Heusler YPd₂Sn was studied in DFT-PBE, where its ρ_calc equals 8.88 g/cm^3, its formation energy ΔEcp relative to the most competing phases equals 16 meV atom⁻¹, its E_coh equals 4.56 eV per atom and its density of states at the Fermi level equals 0.50 per eV per atom.